First-principles data

ZnMoTeO6 (P21212)
functional: r2SCAN
powder SHG coefficient: 5.37 pm/V
maximum second-order NLO coefficient d for co-polarized fundamental and SH waves: 7.34 pm/V
Miller δ: 0.114 pm/V

Ca2YSbO6 (Pc)
functional: r2SCAN
powder SHG coefficient: 1.09 pm/V
maximum second-order NLO coefficient d for co-polarized fundamental and SH waves: 1.63 pm/V
Miller δ: 0.057 pm/V

CaAl2SiO6 (Cc)
functional: r2SCAN
powder SHG coefficient: 0.38 pm/V
maximum second-order NLO coefficient d for co-polarized fundamental and SH waves: 0.88 pm/V
Miller δ: 0.048 pm/V

LaVN3 (P1)
functional: r2SCAN
powder SHG coefficient: 71.6 pm/V
maximum second-order NLO coefficient d for co-polarized fundamental and SH waves: 148 pm/V
Miller δ: 0.087 pm/V

CuZn2GaTe4 (I-42m)
functional: r2SCAN
powder SHG coefficient: 79.9 pm/V
maximum second-order NLO coefficient d for co-polarized fundamental and SH waves: 109 pm/V
Miller δ: 0.135 pm/V

YBiCu2O2S2 (P4mm)
functional: r2SCAN
powder SHG coefficient: 42.8 pm/V
maximum second-order NLO coefficient d for co-polarized fundamental and SH waves: 45.9 pm/V
Miller δ: 0.106 pm/V

PbSnTe2 (R3m)
functional: r2SCAN
powder SHG coefficient: 368 pm/V
maximum second-order NLO coefficient d for co-polarized fundamental and SH waves: 756 pm/V
Miller δ: 0.054 pm/V

ordered LiTa0.5Nb0.5O3 (R3)
functional: r2SCAN
powder SHG coefficient: 10.2 pm/V
maximum second-order NLO coefficient d for co-polarized fundamental and SH waves: 18.9 pm/V
Miller δ: 0.187 pm/V

CaPtTeO6 (P312)
functional: r2SCAN
powder SHG coefficient: 1.43 pm/V
maximum second-order NLO coefficient d for co-polarized fundamental and SH waves: 2.07 pm/V
Miller δ: 0.042 pm/V

zincblende ZnSe
functional: r2SCAN
powder SHG coefficient: 19.7 pm/V
maximum second-order NLO coefficient d for co-polarized fundamental and SH waves: 26.9 pm/V
index of refraction: 2.531
Miller δ: 0.124 pm/V
lab value: refractive index = 2.42 (at 7000 nm)

Na2ZnGe2S6 (Cc)
functional: r2SCAN
powder SHG coefficient: 4.26 pm/V
maximum second-order NLO coefficient d for co-polarized fundamental and SH waves: 6.85 pm/V
Miller δ: 0.107 pm/V

ZnInAlSe4 (I-4)
functional: r2SCAN
powder SHG coefficient: 21.2 pm/V
maximum second-order NLO coefficient d for co-polarized fundamental and SH waves: 29.0 pm/V
Miller δ: 0.148 pm/V